formula & symmetry & theory & G-modulus [GPa] & modulus of elasticity in tension [GPa] & Poisson's ratio ν & crystal density [g/cm³] & bulk modulus of elasticity [GPa] & elastic anisotropy (universal index) \\
\hline
CaTi$_3$Bi$_4$ & Fmmm, No. 69 & r²SCAN & 39.6 & 97.7 & 0.23 & 8.68 & 61.0 & 0.13 \\
LaMnN3 & P-1 & r²SCAN & 44.8 & 117 & 0.31 & 5.77 & 90.0 & 1.8 \\